Compound	Case	Functional	Remark	Change in adsorption energy relative to the clean surface (positive = weaker binding) [eV]
Si$_{2}$H$_{6}$ adsorbed on the Si-terminated C54-TiSi$_{2}$(111) surface precovered with 8.8 Si atoms/nm²	slab area 1.36 × 10⁻¹⁴ cm² per cell	RPBE//rev-vdW-DF2	the same calculation in rev-vdW-DF2 missed its lab check on clean surfaces; an adsorbed state may be short-lived; it binds differently on the clean surface	0.00
AlH3(N(CH3)3) adsorbed on Al/Ni-terminated NiAl(110) precovered with 2.4 acac per nm²	1.64 nm² cell, acac: acetylacetonate	r²SCAN+rVV10//rev-vdW-DF2	the same calculation in rev-vdW-DF2 missed its lab check on clean surfaces; the clean surface's cell may differ in width	0.17
Ir(MeCp) adsorbed on Ir(111) precovered with 5.0 O per nm²	slab area 1.61 × 10⁻¹⁴ cm² per cell	rev-vdW-DF2	this method missed its lab check on clean surfaces; the clean surface's cell may differ in width	0.10
atomic H adsorbed on Ru(0001) precovered with 1.9 dmbd per nm²	1.59 nm² cell, dmbd: 2,3-dimethylbutadiene	RPBE//rev-vdW-DF2	the same calculation in rev-vdW-DF2 missed its lab check on clean surfaces; the clean surface's cell may differ in width	0.05
SiCl$_{3}$(ads) on Si-terminated t-MoSi$_{2}$(112) (N precoverage = 7.3 nm⁻²)	slab area 1.24 × 10⁻¹⁴ cm² per cell	rev-vdW-DF2	this method missed its lab check on clean surfaces; the surface itself rearranges; the layer rearranges into a lower form than its reference; an adsorbed state may be short-lived; may include a further rebuilding of the surface	0.42
Rh(cod)Cp adsorbed on Rh(111) precovered with 3.8 NH per nm²	1.57 nm² cell, cod: 1,5-cyclooctadiene	rev-vdW-DF2	this method missed its lab check on clean surfaces; it binds differently on the clean surface	0.54
MoO2Br2 adsorbed on Mo(110) precovered with 10.7 Si per nm²	1.12 nm² cell	RPBE//rev-vdW-DF2	the same calculation in rev-vdW-DF2 missed its lab check on clean surfaces; an adsorbed state may be short-lived; it may split as it lands	2.72
SiH4 adsorbed on Ni-terminated δ-Ni2Si(100) (axes b < a < c) precovered with 1.9 (EtCp) per nm²	slab area 1.57 × 10⁻¹⁴ cm² per cell	r²SCAN+rVV10//rev-vdW-DF2	the same calculation in rev-vdW-DF2 missed its lab check on clean surfaces; it may split as it lands; the clean surface's cell may differ in width	0.50
Si$_{3}$H$_{8}$/NiSi(111) (Ni/Si termination, Cp precoverage 1.9 nm⁻²)	slab area 1.54 × 10⁻¹⁴ cm² per cell	RPBE//rev-vdW-DF2	the same calculation in rev-vdW-DF2 missed its lab check on clean surfaces; an adsorbed state may be short-lived; the clean surface's cell may differ in width	0.10
atomic Cl adsorbed on Si-terminated CoSi2(111) precovered with 2.0 Co(Cp) per nm²	slab area 1.49 × 10⁻¹⁴ cm² per cell	optB88-vdW//rev-vdW-DF2	the same calculation in rev-vdW-DF2 missed its lab check on clean surfaces; the clean surface's cell may differ in width	-0.55